First-principles data

With GGA-PBE, we obtain for wurtzite aluminium antimonide a cell length a of 4.395 angstrom, a lattice parameter c of 7.232 angstrom, a volumetric mass density of 4.084 g cm⁻³, an average nearest-neighbor distance of 2.696 angstrom and a shortest interatomic contact of 2.696 angstrom. Measurements on AlSb (F-43m) find a density of 4.26 g/cm³ (300 K).

Calculations on the AuCuSn2(010) surface (Pnnm) (t_film = 3.6 Å) with rev-vdW-DF2 yield a calculated E_gap of 0.00 eV.

Calculations on the (010) surface of C54 TiSi2 (Fddd) (8.2 Å film) with GGA-PBEsol yield a surface energy σ of 2.18 J/m2.

With r²SCAN+rVV10, we obtain for a nanosheet of AuI (aurous iodide) (P42/ncm) (N = 3 layers) an electron band mass of 0.65 m0.